Computed values

| formula | symmetry | system | method | remark | result |
|---|---|---|---|---|---|
| orthorhombic Au1 Br3 Cs1 Rb3 | Amm2, orthorhombic | - | r2SCAN+D4 | - | ⟨ε$_{∞}$⟩ 2.703; directionally averaged long-wavelength refractive index 1.644 |
| rhombohedral Ge4 Pt4 S3 Te1 | R3, rhombohedral | - | DFT-PBEsol | doubtful | ⟨ε$_{∞}$⟩ 22.08; directionally averaged long-wavelength refractive index 4.699 |
| Rb2CsNbSe4 | I-42m | - | AM05 | - | ⟨ε$_{∞}$⟩ 3.354; directionally averaged long-wavelength refractive index 1.831; linear birefringence (e-ray index minus o-ray index) -0.059 |
| monoclinic Br4 Ge1 K2 | C2/m, monoclinic | +0.5% (001) biaxial strain | r2SCAN+D3(BJ) | - | ⟨ε$_{∞}$⟩ 3.708; directionally averaged long-wavelength refractive index 1.925 |
| orthorhombic N4 Sc2 W1 | Fddd, orthorhombic | - | DFT-PBEsol | doubtful | ⟨ε$_{∞}$⟩ 8.283; directionally averaged long-wavelength refractive index 2.878 |
| tetragonal Ag1 In1 Mg2 Se4 | I$\bar{4}$2m, tetragonal | at 1 GPa | DFT-PBEsol | doubtful | ⟨ε$_{∞}$⟩ 6.688; directionally averaged long-wavelength refractive index 2.586 |
| Pb3CdSe4 | C2/m | -0.75% biaxial strain in the (010) plane | DFT (r2SCAN) | doubtful | ⟨ε$_{∞}$⟩ 14.87; directionally averaged long-wavelength refractive index 3.856 |
| monoclinic Ca1 K2 Te4 Zn2 | C2/m, monoclinic | - | DFT-PBEsol | doubtful | ⟨ε$_{∞}$⟩ 6.314; directionally averaged long-wavelength refractive index 2.513 |
| hexagonal Br2 Cs1 Rb1 | P$\bar{6}$m2, hexagonal | - | r2SCAN+D3(BJ) | - | ⟨ε$_{∞}$⟩ 2.446; directionally averaged long-wavelength refractive index 1.564; linear birefringence (e-ray index minus o-ray index) 0.031 |
| monoclinic Be1 Cd1 S2 Se1 Zn1 | P2$_{1}$, monoclinic | - | DFT-PBEsol | - | ⟨ε$_{∞}$⟩ 6.396; directionally averaged long-wavelength refractive index 2.529 |
| orthorhombic Al3 As1 P2 | Pmn2$_{1}$, orthorhombic | - | DFT-PBEsol | doubtful | ⟨ε$_{∞}$⟩ 8.700; mean phonon thermal conductivity κ$_{ph}$ at a temperature of 300 K 33.81 W/m·K; isotropic average of the lattice thermal conductivity tensor at 300 K in the absence of isotopic disorder 33.81 W/m·K; directionally averaged long-wavelength refractive index 2.950 |
| orthorhombic Ca2 Se4 Si1 | Ama2, orthorhombic | - | r2SCAN+D3(BJ) | - | ⟨ε$_{∞}$⟩ 5.429; directionally averaged long-wavelength refractive index 2.330 |